[DFT (r2SCAN)] Ga3Cu2Y3 (space group Cmcm, no. 63): electrons per atom (filled shells, Y 4d) = 2.0, band centre from the Fermi level (filled shells, Y 4d) = -2.05 eV, electrons per atom (filled shells, Cu 3d) = 9.7, band centre from the Fermi level (filled shells, Cu 3d) = -3.21 eV, electrons per atom (filled shells, Ga 4s) = 1.2, band centre from the Fermi level (filled shells, Ga 4s) = -6.38 eV
[DFT (r2SCAN)] K3Sr2TaO6 (space group C2/m): electrons per atom (filled shells, K 3p) = 6.0, band centre from the valence band top (filled shells, K 3p) = -12.42 eV, electrons per atom (filled shells, Ta 5d) = 2.4, band centre from the valence band top (filled shells, Ta 5d) = -2.62 eV, electrons per atom (filled shells, O 2p) = 5.2, band centre from the valence band top (filled shells, O 2p) = -1.25 eV
[DFT (r2SCAN)] NpSrCs2O6 (space group Fm-3m, no. 225): electrons per atom (filled shells, O 2p) = 4.7, band centre from the Fermi level (filled shells, O 2p) = -1.79 eV
[r2SCAN+U] Pu2BrF4 (space group R-3m, no. 166): electrons per atom (filled shells, F 2p) = 5.5, band centre from the Fermi level (filled shells, F 2p) = -7.71 eV
[DFT (r2SCAN)] TaRu2Ge (space group I4/mmm, no. 139): electrons per atom (filled shells, Ru 4d) = 7.4, band centre from the Fermi level (filled shells, Ru 4d) = -3.51 eV, electrons per atom (filled shells, Ta 5d) = 3.7, band centre from the Fermi level (filled shells, Ta 5d) = -4.15 eV, electrons per atom (filled shells, Ge 4s) = 1.3, band centre from the Fermi level (filled shells, Ge 4s) = -10.73 eV
[DFT (r2SCAN)] MnPdCu4 (space group C2/m): electrons per atom (filled shells, Mn 3d) = 5.5, band centre from the Fermi level (filled shells, Mn 3d) = -3.36 eV, electrons per atom (filled shells, Pd 4d) = 9.5, band centre from the Fermi level (filled shells, Pd 4d) = -3.36 eV, electrons per atom (filled shells, Cu 3d) = 9.8, band centre from the Fermi level (filled shells, Cu 3d) = -3.00 eV
[r2SCAN+rVV10] OsCs2Cl4F2 (space group I4/mmm, no. 139): electrons per atom (filled shells, Cs 5p) = 6.0, band centre from the valence band top (filled shells, Cs 5p) = -7.67 eV, electrons per atom (filled shells, Os 5d) = 5.8, band centre from the valence band top (filled shells, Os 5d) = -3.66 eV, electrons per atom (filled shells, Cl 3p) = 5.5, band centre from the valence band top (filled shells, Cl 3p) = -3.31 eV
[DFT (r2SCAN)] GaAuLa (space group P-6m2, no. 187): electrons per atom (filled shells, Ga 4s) = 1.3, band centre from the Fermi level (filled shells, Ga 4s) = -6.21 eV, electrons per atom (filled shells, Ga 4p) = 2.3, band centre from the Fermi level (filled shells, Ga 4p) = -2.07 eV
[DFT (r2SCAN)] In2Hf6N (space group P-3m1, no. 164): electrons per atom (filled shells, Hf 5d) = 2.9, band centre from the Fermi level (filled shells, Hf 5d) = -1.87 eV, electrons per atom (filled shells, In 5s) = 1.1, band centre from the Fermi level (filled shells, In 5s) = -6.45 eV, electrons per atom (filled shells, In 5p) = 2.5, band centre from the Fermi level (filled shells, In 5p) = -2.58 eV
[DFT (r2SCAN)] Ni2InGa (space group P4/mmm): electrons per atom (filled shells, Ni 3d) = 9.0, band centre from the Fermi level (filled shells, Ni 3d) = -1.93 eV, electrons per atom (filled shells, In 5s) = 1.0, band centre from the Fermi level (filled shells, In 5s) = -6.89 eV, electrons per atom (filled shells, In 5p) = 2.3, band centre from the Fermi level (filled shells, In 5p) = -4.33 eV
[DFT (r2SCAN)] PtMgY2O6 (space group R3, no. 146): electrons per atom (filled shells, Y 4d) = 1.2, band centre from the valence band top (filled shells, Y 4d) = -3.52 eV, electrons per atom (filled shells, Pt 5d) = 7.6, band centre from the valence band top (filled shells, Pt 5d) = -3.65 eV, electrons per atom (filled shells, O 2p) = 5.0, band centre from the valence band top (filled shells, O 2p) = -3.06 eV
[r2SCAN+rVV10] C2H8CaO6P2 (space group C2/c): electrons per atom (filled shells, H 1s) = 0.6, band centre from the valence band top (filled shells, H 1s) = -4.51 eV, electrons per atom (filled shells, C 2p) = 3.6, band centre from the valence band top (filled shells, C 2p) = -3.52 eV, electrons per atom (filled shells, P 3p) = 1.2, band centre from the valence band top (filled shells, P 3p) = -4.61 eV
[DFT (r2SCAN)] PdFeSc4 (space group C2/c, no. 15): electrons per atom (filled shells, Sc 3d) = 1.8, band centre from the Fermi level (filled shells, Sc 3d) = -1.51 eV, electrons per atom (filled shells, Fe 3d) = 7.0, band centre from the Fermi level (filled shells, Fe 3d) = -1.89 eV, electrons per atom (filled shells, Pd 4d) = 9.3, band centre from the Fermi level (filled shells, Pd 4d) = -3.67 eV
[DFT (r2SCAN)] Hf3Zr3CuSb2 (space group P-62m): electrons per atom (filled shells, Hf 5d) = 3.1, band centre from the Fermi level (filled shells, Hf 5d) = -1.71 eV, electrons per atom (filled shells, Zr 4d) = 3.2, band centre from the Fermi level (filled shells, Zr 4d) = -1.68 eV, electrons per atom (filled shells, Cu 3d) = 9.5, band centre from the Fermi level (filled shells, Cu 3d) = -3.85 eV
[r2SCAN+rVV10] CsAgGa2I8 (space group P-3): electrons per atom (filled shells, Ga 4p) = 1.8, electrons per atom (filled shells, I 5p) = 5.3, band centre from the valence band top (filled shells, I 5p) = -1.70 eV
[r2SCAN+rVV10] Sc2SbTe (space group P63/mmc, no. 194): electrons per atom (filled shells, Sc 3d) = 1.9, band centre from the Fermi level (filled shells, Sc 3d) = -2.61 eV, electrons per atom (filled shells, Sb 5s) = 1.6, band centre from the Fermi level (filled shells, Sb 5s) = -9.98 eV, electrons per atom (filled shells, Sb 5p) = 4.0, band centre from the Fermi level (filled shells, Sb 5p) = -3.06 eV
[r2SCAN+rVV10] Bi3In3Sr2 (space group Pmmm, no. 47): electrons per atom (filled shells, In 5s) = 1.5, band centre from the Fermi level (filled shells, In 5s) = -4.80 eV, electrons per atom (filled shells, In 5p) = 1.9, electrons per atom (filled shells, Bi 6s) = 1.8, band centre from the Fermi level (filled shells, Bi 6s) = -10.81 eV, electrons per atom (filled shells, Bi 6p) = 3.5
[r2SCAN+U] NaFePO4F (space group Pbcn, no. 60): electrons per atom (filled shells, F 2p) = 5.7, band centre from the valence band top (filled shells, F 2p) = -3.37 eV
[r2SCAN+U] NpPtCoO6 (space group P-31c, no. 163): electrons per atom (filled shells, Np 5f) = 3.6, band centre from the valence band top (filled shells, Np 5f) = -2.10 eV, electrons per atom (filled shells, O 2p) = 4.7, band centre from the valence band top (filled shells, O 2p) = -3.54 eV
[DFT (r2SCAN)] Nb2Cu3O8 (space group P-1, no. 2): electrons per atom (filled shells, Cu 3d) = 9.2, band centre from the valence band top (filled shells, Cu 3d) = -2.10 eV, electrons per atom (filled shells, Nb 4d) = 2.5, band centre from the valence band top (filled shells, Nb 4d) = -4.48 eV, electrons per atom (filled shells, O 2p) = 5.0, band centre from the valence band top (filled shells, O 2p) = -3.47 eV
[r2SCAN+rVV10] C4H6HgN8 (space group I41/a): electrons per atom (filled shells, Hg 5d) = 9.9, band centre from the valence band top (filled shells, Hg 5d) = -4.82 eV, electrons per atom (filled shells, C 2p) = 2.7, band centre from the valence band top (filled shells, C 2p) = -4.27 eV, electrons per atom (filled shells, N 2p) = 3.4, band centre from the valence band top (filled shells, N 2p) = -3.58 eV
[DFT (r2SCAN)] Sr3Mg7Ga4 (space group C2/m): electrons per atom (filled shells, Ga 4s) = 1.7, band centre from the Fermi level (filled shells, Ga 4s) = -6.01 eV, electrons per atom (filled shells, Ga 4p) = 3.7, band centre from the Fermi level (filled shells, Ga 4p) = -1.59 eV
[DFT (r2SCAN)] Au5MgSb (space group P4/mmm, no. 123): electrons per atom (filled shells, Au 5d) = 9.7, band centre from the Fermi level (filled shells, Au 5d) = -4.69 eV, electrons per atom (filled shells, Sb 5s) = 1.9, band centre from the Fermi level (filled shells, Sb 5s) = -9.32 eV, electrons per atom (filled shells, Sb 5p) = 3.5, band centre from the Fermi level (filled shells, Sb 5p) = -3.65 eV
[DFT (r2SCAN)] In5RhLu (space group P4/mmm, no. 123): electrons per atom (filled shells, In 5s) = 1.0, band centre from the Fermi level (filled shells, In 5s) = -6.04 eV, electrons per atom (filled shells, In 5p) = 2.0, band centre from the Fermi level (filled shells, In 5p) = -3.54 eV